Computed values

| Compound | Symmetry | Case | Method | DFT-scaled disordering temperature from a machine-learning potential's cluster expansion [K] | DFT-scaled temperature for complete loss of chemical long-range order from an MLIP cluster expansion (CE) [K] | Antisite concentration at 1000 K from a DFT-scaled cluster expansion of a machine-learned potential [%] | Ordering energy from an MLIP-based cluster expansion, scaled to DFT [meV atom⁻¹] |
|---|---|---|---|---|---|---|---|
| TiSc2N3 | #164 | pair: Sc Ti | PET-MAD scaled to r²SCAN, in a cluster expansion on structures that the potential relaxed and DFT didn't | 140 | 150 | 66.7 | 6 |
| chalcopyrite ZnSnP2 | I-42d | pair: Sn Zn | PET-MAD scaled to r²SCAN, in a cluster expansion on structures that the potential relaxed and DFT didn't | 1330 | 1410 | 0.1 | 79 |
| Y2SiTe | #166 | pair: Si Te | PET-MAD scaled to r²SCAN, in a cluster expansion on structures that the potential relaxed and DFT didn't | 1050 | 1100 | 9.5 | 45 |
| Zn3Ag2Ca | #191 | pair: Ag Zn | PET-MAD scaled to r²SCAN, in a cluster expansion on structures that the potential relaxed and DFT didn't | 330 | 1090 | 53.3 | 16 |